| Formula | Space group | System | Theory | Result |
|---|---|---|---|---|
| Ge2 Sn1 Yb2 | P4/mbm | - | HISS | density of states within about 0.4 eV of the Fermi level 0.313 states/eV per atom |
| La2Rh3Ge | R-3m | In substituting for Ge, 1 in 4 | DFT-r2SCAN | substitution energy 0.72 eV |
| BaSF | C2/m | (100) surface, 11.7 Å film | HSE12s | ionization potential 3.87 eV |
| Co1 Cu2 Ni2 | P-3m1 | - | PET-OMat-S (machine-learned potential) | volume 11.2 Å³ per atom |